Compound	Symmetry	Case	Theory	Remark	Result	experiment
Cd2SSe	Pmn21	-	PBEsol	-	computed energy gap 0.6 eV	-
NbWSe₄	P2/m	with the lattice vectors of NbWS₄	LDA	-	N(E) within ~0.2 eV of E_F 0.525 states/eV per atom	-
RbK₂Ag₃Sb₂	R-3m	-	r2SCAN+D3(BJ)	-	computed energy gap 1.3 eV	-
Cd₃Nb₂O₈	C2/m	-	mTASK	-	direction-averaged hole mass m_h (harmonic mean) 2.286 m₀	-
CaMg₂Sb₂	P-3m1	under biaxial strain of +1% in the (0001) plane	PET-OMat-S (machine-learned potential)	-	energy relative to the unstrained structure 1.620 meV atom⁻¹; average in-plane stress (tensile positive) 0.885 GPa	-
RuO2	P42/mnm	+3% biaxial strain in the (110) plane, other dimensions held	SevenNet-l3i5 (machine-learned potential)	without LO-TO splitting	top zone-centre optical mode 533 cm^-1	unstrained RuO2 (rutile, P42/mnm): highest zone-centre phonon = 715 cm⁻¹ (B2g, highest of Raman-active modes only, Raman scattering)
CuIrS2	P21/m	-	r2SCANh	doubtful	atomic volume 18 Å³/atom	-
LaIr2Ga2	I4/mmm	-	HSE06	-	atomic volume 19 Å³/atom	-
BaZnTe₂O₇	Ama2	under biaxial strain of -3% in the (001) plane	HSE06	without LO-TO splitting	top zone-centre optical mode 841 cm^-1	-
NbVW	P3m1	-	PBEsol	-	electrical resistivity at 300 K 14 μΩ-cm	-
TaNiSi	F-43m	-	r2SCAN	doubtful	electron-phonon coupling strength λ 1.207; 300 K electron mean free path 1.468 nm	-
CaCu₂SiAs	I4mm	-	PET-OMat-S (machine-learned potential)	-	isotropic shear modulus μ (Hill approximation) 46.27 GPa; E_Hill 117.2 GPa; elastic stiffness coefficient c11 150.0 GPa; elastic stiffness coefficient c12 35.50 GPa; elastic stiffness coefficient c13 56.37 GPa; elastic stiffness coefficient c33 160.4 GPa	-
Al₇As₄Sb₃	R3m	-	PET-OMat-S+D3(BJ) (machine-learned potential)	without LO-TO splitting	top zone-centre optical mode 376 cm^-1	-
Ca₂La₄CoNi₃	Cm	-	PET-OMat-S (machine-learned potential)	without LO-TO splitting	top zone-centre optical mode 161 cm^-1	-
Pt2Cu5Ag	I4/mmm	-	r2SCAN	-	computed energy gap 0.0 eV	-
In4Al3As2Bi5	R3m	on the lattice of In4Al3As2Sb5	r2SCAN	-	computed energy gap 0.0 eV	-
Co2GaGe2	P-3m1	-	PBEsol	-	bulk modulus 156 GPa	-
Al₂GaP₃	R3	-	PBEsol	-	atomic volume 20 Å³/atom	-
InGa₇Se₆S₂	P3m1	+2% uniaxial deformation along [11-20]	LDA	-	computed energy gap 0.5 eV	-
CoRhAs₂	Pmn2₁	-	LDA	-	formation energy from the elements -0.4 eV/atom	-
Lu4Te3S3	Pm	-	HSE06	-	computed energy gap 1.5 eV	-
SrMgNH	R3m	-	DSH	-	computed energy gap 3.2 eV	-
SnIn₄Se₇	P-3m1	-	LDA	doubtful: it includes the strain energy of another functional's geometry	formation energy from the elements -0.5 eV/atom	-
Ba₅TeSe₄	Immm	-	MACE-MPA-0 (machine-learned potential)	-	bulk modulus 37 GPa	-
SiC	Pmm2	-	r2SCAN	-	crystal density 3.066 g/cm3; average nearest-neighbor distance 1.807 Å; lattice parameter a 3.092 Å; b lattice parameter 6.261 Å; c-axis length 4.486 Å; mean distance between the carbon site and the 4 closest atoms 1.856 Å	SiC (4H, P63mc): density = 3.2 g/cm³
K₄Na₃AgO₄	I-42m	-	MACE-MPA-0 (machine-learned potential)	-	atomic volume 18 Å³/atom	-
Y₃Pd₂Ga	P4/mmm	-	SG4	-	formation energy from the elements -0.8 eV/atom	-
Co2GeS4	I-42m	-	r2SCAN0	doubtful: it relaxed to a cell whose proportions differ from the given one's by over 8%	net magnetization 0.0 μB per atom	-
Sr₂Cr₃As₂O₂	I-4m2	under biaxial strain of -2% in the (001) plane	PBEsol	-	lowest zone-center optical phonon frequency (negative if imaginary) 47.66 cm^-1	-
RbKCd2As2	P4mm	-	PET-OMAD-S (machine-learned potential)	-	elastic stiffness coefficient c44 11.56 GPa; isotropic Poisson ratio (VRH) 0.244; speed of sound (longitudinal, polycrystalline) 3.011 km/s; shear sound speed (polycrystalline) 1.752 km/s; Debye temperature from elastic constants 190.9 K	-
Ba2Mg	I4/mmm	on the lattice of Ba2Al	WC	-	N(E) within ~0.2 eV of E_F 1.365 states/eV per atom; Fermi-surface average of v_F 3.131 10⁵ m/s	-
Ta₆AlSi	Pm-3	-	r2SCAN	-	formation energy from the elements -0.2 eV/atom	-